[revPBE] CaLu₂CrO₆ (calcium lutetium chromium oxide) (R3̄): computed band gap = 0.00 eV
[PET-OMat-S (machine-learned potential)] TiPt₂NiSi₄ (titanium platinum nickel silicide) (Pm), +0.8% biaxial strain in the (010) plane: cell volume per atom = 14.8 Å^3/atom
[PET-MAD-S 1.6+D3(BJ) (machine-learned potential)] gamma-InSe (R3m), +1% biaxial strain in the (0001) plane, other dimensions held: wavenumber of the lowest-lying optical phonon at the Brillouin zone centre (negative if imaginary) = 36.36 cm⁻¹
[HSE06 hybrid DFT] ZnTe (F-43m), +1.5% biaxial strain in the (001) plane: computed band gap = 1.83 eV [measured: unstrained ZnTe (F-43m): band gap 2.26 eV (298 K)]
[LAK] Ta₃NbCo₈ intermetallic (R3m), spins ferromagnetic: electronic DOS in a window of about ±0.4 eV centered on the Fermi energy = 0.797 states/eV per atom, spin polarization ratio near the Fermi energy = -6.71 %, highest spin magnetic moment among all atomic sites = 1.577 μ_B
[WC] LiGa intermetallic (Fd3̄m): wavenumber of the lowest-lying optical phonon at the Brillouin zone centre (negative if imaginary) = 184.3 cm⁻¹
[WC] Al2MoO6 (P-31m) (remark: doubtful: it includes the strain energy of another functional's geometry): E_f = -2.54 eV per atom
[DFT (PBEsol)] Sc₇AlN₈ (scandium aluminum nitride) (C2/m) (remark: without LO-TO splitting): maximum zone-center phonon frequency (no LO-TO splitting) = 670 cm⁻¹
[RPBE] SnZrO₃ (tin zirconium oxide) (Pm3̄m), started as Pmmm: energy relative to the Pm3̄m phase = 0.01 meV atom⁻¹
[DFT (PBE)] ZrN (zirconium nitride) (Fm3̄m), on the lattice of InN: nearest-neighbor distance averaged over all atoms = 2.350 angstrom, mean distance d_avg of the 6 nearest atoms from the Zr site = 2.350 angstrom
[PET-MAD-S 1.6 (machine-learned potential)] AlAgSSe (R3m) (remark: without LO-TO splitting): maximum zone-center phonon frequency (no LO-TO splitting) = 541 cm⁻¹
[DFT-LDA] MnZnO₃ (manganese zinc oxide) (R32) (remark: doubtful): hole effective mass (harmonic mean over directions) = 4.787 m_e